DFT results

| Crystal | System | Method | Remark | Result |
|---|---|---|---|---|
| Ni(CH2CHCH2)(CH2CHCH) adsorbed on Al-terminated Ni2Al3(10-11) | - | rev-vdW-DF2 | this method missed its lab check | formation energy (against Ni(s), CH4(g) and H2(g)) 3.71 eV |
| interstitial O near the Si2N2O/Si(001) interface | 3.8 Å into the Si from interface 2, bonded to 2 Si at charge 0, Fermi level at the VBM of Si, against O2 molecules | r²SCAN | one site in one model; not checked against measurements | formation energy (charge 0) -3.24 eV |
| C(ads) on Mo(110) predosed with Cl to 8.9 atoms per nm² | in-plane cell area 1.12 nm² | rev-vdW-DF2 | this method missed its lab check on clean surfaces; the surface itself rearranges; the layer rearranges into a higher form than its reference, and a lower one may exist | formation energy (against CH4(g) and H2(g)) 1.17 eV; change in adsorption energy from the clean surface (positive if weaker) 0.30 eV |
| interface-adjacent H interstitial at the coherent In0.5Ga0.5P/GaAs(001) heterointerface | 5.3 Å into the In0.5Ga0.5P from interface 1, bonded to 1 P at charge +1, bonded to 1 Ga at charge -1, Fermi level at the VBM of GaAs, against H2 molecules | r²SCAN | one site in one model; not checked against measurements | formation energy (charge 0) 1.76 eV |
| SiH2I adsorbate on RhSi(011) in the MnP structure type (axis setting b < a < c), Si-terminated and precovered with 12.6 Si atoms per nm² | in-plane cell area 1.58 nm² | rev-vdW-DF2 | this method missed its lab check on clean surfaces; the search may have missed a lower arrangement of the layer | formation energy (against SiH4(g), HI(g) and H2(g)) -1.54 eV; change in adsorption energy from the clean surface (positive if weaker) 0.78 eV |
| an O vacancy near the interface of amorphous Al2O3 on ZnO(11-20) | 2.1 Å into the amorphous Al2O3 from interface 1, at a site bonded to 3 Al, Fermi level at the VBM of ZnO, against O2 molecules | HISS | one site in one model; not converged with the cell's size; a lower structure may be missing; not checked against measurements | formation energy (charge +2) -2.19 eV |
| an O vacancy near the interface of amorphous Al2O3 on β-Ga2O3(-201) | 5.0 Å into the amorphous Al2O3 from interface 1, at a site bonded to 3 Al, Fermi level at the VBM of β-Ga2O3, against O2 molecules | r²SCAN | one site in one model; not checked against measurements | formation energy (charge +1) 3.22 eV; formation energy (charge 0) 6.51 eV |
| Co(CH3CH(CH3)NCHCNCH(CH3)CH3)(iPr-dad) adsorbed on Co/Si-terminated CoSi2(110) | iPr-dad: 1,4-diisopropyl-1,4-diazabutadiene | rev-vdW-DF2 | this method missed its lab check | formation energy (against Co(s), CH4(g), NH3(g) and H2(g)) 12.61 eV |